Rh3AsP in I212121, +2.4% biaxial strain in the (100) plane
functional: r2SCAN+rVV10+SOC
volume: 15 Å3/atom

Hg4Se3S in Amm2
functional: MS2
volume: 30 Å3/atom